DFT results

r2SCAN run on alpha-Al2O3 (R-3c), S on O's site, charge +4, S relaxed off the site, like an interstitial beside a vacancy finished: S off-centering distance d_off = 1.27 Å